r2SCAN predicts that the Σ5 (310)[001] symmetric tilt grain boundary in diamond-cubic Ge (remark: from thin grains and few k-points, so it can be tenths of an eV off) has a highest occupied level relative to the bulk valence band maximum of -0.34 eV and a lowest empty level relative to the bulk conduction band minimum of 0.33 eV.
r2SCAN gives the Σ11 (77-1)/(-5-57)[1-10] asymmetric tilt grain boundary in diamond-cubic Si (remark: from thin grains and few k-points, so it can be tenths of an eV off; a lower structure may exist; may depend on the cell's size) a highest occupied level relative to the bulk valence band maximum of -0.11 eV and a lowest empty level relative to the bulk conduction band minimum of -0.04 eV.
PBEsol gives the (-301) twin boundary in monoclinic HfO2 (remark: from thin grains and few k-points, so it can be tenths of an eV off; the two grains' band edges are offset, which narrows the gap; a lower structure may exist) a highest occupied level relative to the bulk valence band maximum of 0.21 eV and a lowest empty level relative to the bulk conduction band minimum of 0.11 eV.
r2SCAN predicts that the Σ3 (111)[1-10] symmetric tilt grain boundary in diamond-cubic C (remark: from thin grains and few k-points, so it can be tenths of an eV off) has a highest occupied level relative to the bulk valence band maximum of 0.05 eV and a lowest empty level relative to the bulk conduction band minimum of 0.25 eV.